DFT results

## AuAg3 (R-3m)
DFT-PBEsol results
cell length a: 2.875 Å
lattice parameter c: 28.00 Å
volumetric mass density: 12.94 g/cm^3
avg. NN distance rNN: 2.858 Å
shortest interatomic distance: 2.852 Å

## CrTi5ZrN7 (I4mm), iron atom occupying a titanium lattice site (site 5 of 5), 10% Fe
DFT-PBEsol results
cell length a: 3.009 Å
lattice parameter c: 29.50 Å
mean dopant–neighbour distance over the 6 closest atoms: 2.087 Å
relative change in volume per atom: -0.965 %

## MnFePtNi5 (P4/mmm)
DFT-PBEsol results
average DOS within approximately ±0.4 eV of the Fermi level: 0.932 states/eV per atom
spin polarization P close to the Fermi level: -19.53 %
largest local spin magnetic moment μ_spin: 3.270 Bohr magnetons

## TiVSi4 (F222), (110) surface, 8.1 Å film
DFT-PBE results
surface energy: 2.32 J m⁻²

## SnPtSe4 (P2/m), zirconium atom occupying a tin lattice site, 1 in 4
r2SCAN+D3(BJ) results
average DOS within approximately ±0.4 eV of the Fermi level: 0.063 states/eV per atom

## WMo (Cmmm), (010)-oriented surface, 9.0 Å film
DFT-PBEsol results
remark: doubtful: it includes the strain energy of another functional's geometry
surface energy: 3.35 J m⁻²

## GeSb2SeTe3, phosphorus atom occupying a tellurium lattice site (next to 3 Ge and 3 Sb) in a sheet, 1 in 12
DFT-PBEsol results
cell length a: 4.097 Å
out-of-plane distance between the outermost atoms: 10.66 Å
mean dopant–neighbour distance over the 6 closest atoms: 2.928 Å
relative change in area per atom: -2.054 %

## rutile VO2 (P42/mnm)
DFT (LDA) results
average DOS within approximately ±0.2 eV of the Fermi level: 0.774 states/eV per atom

## ZnInGaTe4 (I-4)
WC results
electron effective mass: 0.09 m₀

## Ga5BiAl2O12 (R3)
SevenNet-l3i5 (machine-learned potential) results
shear modulus (VRH average): 70.33 GPa
Young's modulus E in the Hill approximation: 185.0 GPa
elastic constant C11: 306.8 GPa
elastic constant C12: 149.7 GPa
elastic constant C13: 93.17 GPa
elastic constant C33: 242.0 GPa

## rock-salt cadmium oxide
PBE+D3(BJ) results
average DOS within approximately ±0.2 eV of the Fermi level: 0.037 states/eV per atom

## TiNb2Al9 (C2/m)
DFT-PBE results
average DOS within approximately ±0.4 eV of the Fermi level: 0.271 states/eV per atom

## La2YSe3 (Immm)
DFT-PBEsol results
volumetric mass density: 6.465 g/cm^3
avg. NN distance rNN: 2.915 Å
cell length a: 4.164 Å
unit-cell parameter b: 5.928 Å
lattice parameter c: 12.56 Å
avg. distance from La to its 6 NNs: 2.989 Å

## Zr2Ir (I4/mcm)
DFT-PBEsol results
average DOS within approximately ±0.2 eV of the Fermi level: 1.176 states/eV per atom

## WSSe (P-3m1), phosphorus atom occupying a sulfur lattice site, 1 in 8
MS2 results
remark: doubtful: it includes the strain energy of another functional's geometry
energy of substitution: 1.80 eV

## Cs2SnF6 (P-3m1), (11-20) surface, 9.4 Å film
PBE+D3(BJ) results
ionization potential (IP): 7.72 eV